Formula & System & Method & Remark & Result \\
\hline
CNH–H bond-breaking step CHNH* → CNH* + H* on Al-terminated D023-ZrAl₃(110) & - & r2SCAN+rVV10//rev-vdW-DF2 & not checked against measurements & reaction energy relative to isolated adsorbed species, without coadsorbate interactions 0.83 eV \\
amorphous Si3N4 with 4.3 NH2 and 4.3 NH per nm² & etch step (*N)2(*NH)Si(NH2) + HCl(g) → (*N)(*NH)SiCl(NH2) + *NH (HCl breaking the Si-N back bond (to *N)), at the Si that starts bonded to N at 1.71, N at 1.71, N at 1.81 and N at 1.85 Å, whose 1.85 Å bond breaks, 1.16 nm² cell & RPBE//r2SCAN+rVV10 & not checked against measurements; its edge-sharing tetrahedra may be unusually reactive; one patch of a glass that a learned potential made; one site of one small amorphous model; the surface is metastable, as it has a lower form & reaction energy from separated reactants to product -1.20 eV \\
the reaction Al(dmap)I2* → Al(dmap)I* + I* on Al/Cu-terminated η2-CuAl(001) (axes b < c < a) & dmap: 1-dimethylamino-2-propoxide & RPBE//rev-vdW-DF2 & this method puts whole depositions too far uphill & reaction energy relative to isolated adsorbed species, without coadsorbate interactions -0.34 eV \\
cleavage of C₂H₂* to 2 CH* on Al/Co-terminated CoAl(110) at 7.7 Al(CH₃) nm⁻² precoverage & slab area 0.91 × 10⁻¹⁴ cm² per cell & r2SCAN+rVV10//rev-vdW-DF2 & not checked against measurements; the energy of spin polarization is rev-vdW-DF2's; the slab's lower magnetic state isn't used & reaction energy relative to isolated adsorbed species, without coadsorbate interactions 0.49 eV \\
adsorbate-free TiN(100) & etch step *NH2 + *NH → *N + NH3(g) (NH3 forming from NH2 and a neighbouring NH; once the site has reacted with 3 HBr), periodic surface cell, 1.16 nm² in area & RPBE//r2SCAN+rVV10 & not checked against measurements; its electronic state is in doubt; the initial surface may have a lower form; the reference surface relaxed to a lower form & ΔE to the adsorbed final state, prior to desorption -1.08 eV \\
H atom transfer from adsorbed N(CH₃)₂ to the Si-terminated Mo₅Si₃(110) surface, leaving CH₃NCH₂* & - & r2SCAN+rVV10//rev-vdW-DF2 & not checked against measurements & reaction energy relative to isolated adsorbed species, without coadsorbate interactions -0.34 eV \\
Ni(tmeda)Cl₂* + AlH₂* -> Ni(tmeda)Cl* + AlH₂Cl* on the Al-terminated (100) surface of NiAl & tmeda: tetramethylethylenediamine & r2SCAN+rVV10//rev-vdW-DF2 & this method puts whole depositions too far uphill & reaction energy relative to isolated adsorbed species, without coadsorbate interactions -0.12 eV \\
amorphous GeSe₂ network & reaction Se-Se + HCl → Se-Cl + H-Se of one molecule with one Se-Se bond, lowest-lying among such bonds considered & r2SCAN+rVV10 & this method missed its lab check on reaction energies; a learned potential made the glass; the attacked bond doesn't fully break & E(product) − E(empty glass) − E(free molecule) 0.16 eV \\
reaction Hf(NH3)Cp2* → Hf(NH3)(Cp)* + (Cp)* on Hf/N-terminated HfN(100) & - & r2SCAN+rVV10//rev-vdW-DF2 & this method puts whole depositions too far uphill & reaction energy relative to isolated adsorbed species, without coadsorbate interactions 0.48 eV \\
surface step CH₃CNC(CH)CH₂* → CH₂C(CH)N* + CH₃C* on aluminum/copper-terminated θ-CuAl₂(101) & - & RPBE//rev-vdW-DF2 & not checked against measurements & reaction energy relative to isolated adsorbed species, without coadsorbate interactions -0.37 eV \\
Ge(001)-(2×1) with all other surface sites capped by H & reaction Cl* + H* → HCl(g) (recombinative desorption) at neighbouring atoms of two dimers in one row (Ge-Cl and Si-H), slab model with a 2.56 nm² lateral cell & HSE06-D3(BJ)//r2SCAN+rVV10 & not checked against measurements & reaction energy to the separated products 2.67 eV \\
dissociation of adsorbed N₂H₄ into adsorbed NH₂NH and H on PF₃-precovered Mo(110) (3.6 PF₃ per nm²) & slab area 1.12 × 10⁻¹⁴ cm² per cell & r2SCAN+rVV10//rev-vdW-DF2 & not checked against measurements & reaction energy relative to isolated adsorbed species, without coadsorbate interactions -0.96 eV \\